Calculated properties

1. a Si vacancy with added 2 H near the interface of SiO2 on the polar faces of 4H-SiC, 0.7 Å into the 4H-SiC from interface 1, the Si face, (0001), of 4H-SiC against SiO2: hybrid DFT (HSE06) (remark: one site in one model; shallow levels aren't counted; the passivant doesn't stay bonded at the defect; the defect moves or rebonds away from this site; includes a wider rearrangement of the stack; its depth differs with its charge; a broken-symmetry spin state) stable charge with the Fermi level at the VBM of 4H-SiC 4 e, stable charge with the Fermi level at the CBM of 4H-SiC -2 e